| compound | space group | case | theory | remark | result |
|---|---|---|---|---|---|
| 1T-platinum disulfide | - | on the lattice of PtSe2 | PW91 | - | theoretical minimum direct band gap 0.540 eV |
| Cu2S | P43212 | +1% uniaxial strain along [110], other dimensions held | DFT-r2SCAN | without LO-TO splitting | top zone-centre optical mode 317 cm^-1 |
| Al2GaYO6 | Cm | - | MACE-MPA-0 (machine-learned potential) | - | enthalpy of formation -2.91 eV/atom |
| ordered In0.5Ga0.5N | P3m1 | - | PET-OMat-S (machine-learned potential) | - | enthalpy of formation -0.17 eV/atom |
| InCsCl2 | Cmcm | on the lattice of CsNaCl2 | DFT (LDA) | - | theoretical minimum direct band gap 1.151 eV |
| dicalcium ruthenate | Cmce | +1.5% uniaxial strain along [010], other dimensions held | SevenNet-0 (machine-learned potential) | - | ΔE vs. the undeformed cell 1.319 meV per atom; uniaxial stress σ (positive in tension) 2.163 GPa |
| Al2YLaO6 | Fm-3m | - | MACE-MPA-0 (machine-learned potential) | - | K_0 197 GPa |
| PbSnC2 | P3m1 | - | DFT-PBEsol | doubtful | C44 61.82 GPa; VRH Poisson's ratio 0.243; longitudinal wave speed c_L in a polycrystal 4.963 km/s; polycrystalline transverse sound velocity 2.891 km/s; elastic Debye temperature θ_D 370.9 K |